Task: estimate the r2SCAN result for an O atom (bonded to 2 Ga and 1 Zn; 3.32 Å from the defect) at interstitial H (charge +1; as a hydroxyl; nearest metals In at 2.5 Å, Ga at 2.6 Å, Ga at 2.7 Å, Zn at 2.7 Å and In at 3.0 Å) in InGaZnO<sub>4</sub> with an amorphous structure (remark: not checked against measurements; a learned potential made the glass; without the cell's charged background, about 0.2 eV higher per unit of positive charge; with the core hole its sign may differ).
Answer: initial-state O 1s binding-energy shift (relative to its element's mean in the defect-free film) -0.39 eV and initial-state O 1s binding-energy shift (relative to the same atom without the defect) 0.42 eV